At the PBE level, Ta3Mo2C5 [Immm] (remark: without LO-TO splitting) shows a highest phonon wavenumber at q = 0 (without LO–TO splitting) of 672 cm-1.
According to PET-MAD-S 1.6 (machine-learned potential), Sc6InN7 [R-3m, No. 166] (remark: without LO-TO splitting) has a highest phonon wavenumber at q = 0 (without LO–TO splitting) of 675 cm-1.
At the PET-OMat-S (machine-learned potential) level, Ti2NbN3 [P-3m1, No. 164] (remark: without LO-TO splitting) shows a highest phonon wavenumber at q = 0 (without LO–TO splitting) of 567 cm-1.
According to PBEsol, a two-dimensional crystal of CdI2 (remark: without LO-TO splitting) has a highest phonon wavenumber at q = 0 (without LO–TO splitting) of 148 cm-1.
According to CHGNet 0.3.0 (machine-learned potential), CsCl-type ScRu ((001) in-plane biaxial strain of -1.5%) (remark: without LO-TO splitting) has a highest phonon wavenumber at q = 0 (without LO–TO splitting) of 111 cm-1.
At the PBE level, rock-salt LaTe [Fm-3m, No. 225] (remark: without LO-TO splitting) shows a highest phonon wavenumber at q = 0 (without LO–TO splitting) of 146 cm-1.
According to PET-OMat-S (machine-learned potential), AgSn2 [Fm-3m] (on the lattice of IrSn2) (remark: without LO-TO splitting) has a highest phonon wavenumber at q = 0 (without LO–TO splitting) of 156 cm-1.
At the PET-OMat-S+D3(BJ) (machine-learned potential) level, ordered HgS0.5Se0.5 [P3m1, No. 156] (remark: without LO-TO splitting) shows a highest phonon wavenumber at q = 0 (without LO–TO splitting) of 265 cm-1.
At the PET-OMAD-S (machine-learned potential) level, hexagonal close-packed Mg ((10-10) in-plane biaxial strain of -1.5%) (remark: without LO-TO splitting) shows a highest phonon wavenumber at q = 0 (without LO–TO splitting) of 264 cm-1. In the lab, unstrained Mg (hcp, P63/mmc) shows a highest zone-centre phonon of 7.23 THz (290 K, Γ3+ mode, from force-constant fit to measured phonon data).
At the PBEsol level, NaLiS2 [P63/mmc] (remark: without LO-TO splitting) shows a highest phonon wavenumber at q = 0 (without LO–TO splitting) of 414 cm-1.
At the PBEsol level, γ-LiAlO2 ((001) in-plane biaxial strain of -1.6%) (remark: without LO-TO splitting) shows a highest phonon wavenumber at q = 0 (without LO–TO splitting) of 841 cm-1.
According to PBEsol+U, HfZr2TiSe8 [I-42m, No. 121] (remark: without LO-TO splitting) has a highest phonon wavenumber at q = 0 (without LO–TO splitting) of 279 cm-1.
According to PET-OMAD-S (machine-learned potential), CSi5 [P-3m1, No. 164] (remark: without LO-TO splitting) has a highest phonon wavenumber at q = 0 (without LO–TO splitting) of 723 cm-1.
According to SevenNet-0 (machine-learned potential), Mg2ZrTiO6 [P4/mmm, No. 123] (remark: without LO-TO splitting) has a highest phonon wavenumber at q = 0 (without LO–TO splitting) of 849 cm-1.
At the r²SCAN+D3(BJ) level, CuPt-ordered GaP0.5As0.5 (+1.5% strain applied along the [11-20] axis) (remark: without LO-TO splitting) shows a highest phonon wavenumber at q = 0 (without LO–TO splitting) of 361 cm-1.
According to rev-vdW-DF2, ZnSnPAs [Pmm2] (+1% uniaxial strain along [010], other dimensions held) (remark: without LO-TO splitting) has a highest phonon wavenumber at q = 0 (without LO–TO splitting) of 299 cm-1.